Calculated properties

| compound | system | theory | remark | result |
|---|---|---|---|---|
| bare Co(0001) | reaction Hf(NMe2)4 → C8H23HfN4* + H* (by C-H scission; Hf(NMe2)4 = tetrakis(dimethylamido)hafnium) at a full inhibitor layer of 3-hexyne (bound by hexyne → C6H9* + ½ H2; 3.4 per nm²), 1.47 nm² cell | r2SCAN+rVV10 | not checked against measurements; a higher saddle may lie on the way | TS energy relative to separated reactants 1.47 eV; activation barrier from the adsorbed state 2.22 eV |
| amorphous In-Ga-Zn-O (In:Ga:Zn = 1:3:2) | O atom (bonded to 2 Ga and 1 Zn; 3.19 Å from the defect) at interstitial H (charge -1; as a hydroxyl; nearest metals Zn at 2.4 Å, In at 2.7 Å, Ga at 2.7 Å, Zn at 2.7 Å and In at 2.8 Å) | HSE06 on r2SCAN geometries | such values missed their lab check; a learned potential made the glass; metals trap two of the electrons, and in HSE06 such forms are almost never as stable as charge +1; includes a lasting rearrangement of the glass; the sign means little, as η is near 1 | C_Q(¹⁷O) -4.01 MHz |